layered hexagonal MgMoN2 by HSE06 → theoretical E_g 1.2 eV